Calculated properties

Formula  Symmetry  Case  Functional  Average volume per atom [Å³/atom]
Ti7NiSi8  Cm  -1.5% biaxial strain in the (001) plane  DFT-PBE  14.6